Calculated properties

Li4Zn3Si2O8(O2) in C2221
functional: r2SCAN
magnetic moment per atom: 0.0 μ_B/atom

cubic NaBr(100) on cubic Li2Se(110), fit 2
functional: r2SCAN+rVV10 with HSE06 band edges
valence band discontinuity ΔE_v (positive if higher in NaBr): -2.29 eV
conduction band discontinuity ΔE_c (positive if higher in NaBr): -0.632 eV

trigonal CaI2(0001) on rhombohedral KNdTe2(0001)
functional: r2SCAN+rVV10 with HSE06 band edges
remark: 4f levels left out
valence band discontinuity ΔE_v (positive if higher in CaI2): -4.10 eV
conduction band discontinuity ΔE_c (positive if higher in CaI2): -1.41 eV

NbW9(013) in P2/m, no. 10
functional: r2SCAN
γ_surf: 3.6 J m-2